DFT results

Ru$_{6}$Nb$_{2}$TaTi$_{3}$ in P$\bar{3}$m1, neutral vacant Ru site (VRu) (next to 4 Nb and 4 Ti), 36-atom host supercell
functional: DFT (r2SCAN)
mean outward shift of the defect site's first shell of neighbours: -0.081 Å
largest shift of a host atom: 0.121 Å

TiMnF$_{6}$ in Fm$\bar{3}$m, (0 0 1) surface, t$_{film}$ = 15.8 Å
functional: hybrid DFT (HSE06)
electron affinity: 4.5 eV

Ga$_{2}$SrS$_{2}$Se$_{2}$ in Cccm
functional: DD-PBE0
theoretical widest gap near the Fermi level: 3.505 eV
theoretical gap between filled and empty levels: 3.505 eV

HfAu4Ga in Cmmm, (100) surface, 7.3 Å film
functional: hybrid DFT (HSE06)
density of states within about 0.2 eV of the Fermi level: 0.398 states/eV per atom

ZnCd$_{5}$Se$_{6}$ in P31m
functional: DFT (r2SCAN)
formation energy: -0.8 eV/atom

Pt$_{2}$TaSi$_{3}$, (010)-cut slab, thickness: approx. 9 Å, indexing: ordered cell, substitution: Ti for outermost Ta
functional: DFT (r2SCAN)
theoretical band gap: 0.0 eV

Ni10As2TeSe3 in Amm2
functional: rev-vdW-DF2
theoretical band gap: 0.0 eV

Al$_{6}$MoTi in P4/mmm, neutral N in an interstitial position (N$_{i}$), 32-atom host supercell
functional: DFT (r2SCAN)
density of states within about 0.4 eV of the Fermi level: 0.285 states/eV per atom

Si$_{5}$C$_{3}$ in I$\bar{4}$2m, Sb at the Si position (SbSi) (4-fold site), with 10% antimony
functional: DFT (r2SCAN)
remark: doubtful: the cell may not be fully relaxed
lattice constant a: 4.719 Å
lattice constant c: 9.255 Å
mean distance from the doped site to its 4 nearest neighbours: 2.417 Å
change in volume per atom: 3.575 %

Sn$_{2}$GaNiAg$_{2}$La$_{3}$ in Amm2
functional: BEEF-vdW
formation energy: -0.5 eV/atom

RhYSr$_{3}$O$_{6}$ in R$\bar{3}$c, Gd at the Y position (GdY), sublattice concentration 1/4
functional: DFT (r2SCAN)
net spin moment of the cell: 7 μB
largest spin moment on one atom: 6.909 μB

Ba3Sr4 in I4/mmm
functional: DFT (PBEsol)
elastic constant C33: 13.18 GPa
elastic constant C44: 12.72 GPa
Poisson's ratio (Hill average): 0.266

Ta3W in P4/mmm
functional: DFT (r2SCAN)
lattice constant a: 4.615 Å
lattice constant c: 3.265 Å

KAs$_{4}$O$_{6}$Br in P6/mmm, Sn at the As position (SnAs), sublattice concentration 1/12
functional: hybrid DFT (HSE06)
theoretical widest gap near the Fermi level: 2.107 eV
theoretical gap between filled and empty levels: 1.343 eV
net spin moment of the cell: 1 μB
largest spin moment on one atom: 0.371 μB

Sc4RhPt2Pd in R-3m, neutral Sc-on-Pd antisite, 32-atom cell, from the pure elements
functional: hybrid DFT (HSE06)
remark: doubtful: it includes the strain energy of another functional's geometry
formation energy: 2.6 eV

TiSr$_{5}$BaO$_{8}$ in P4/mmm, middle pair
functional: DFT (PBEsol)
interaction energy of the pair (negative for attraction): -0.003 eV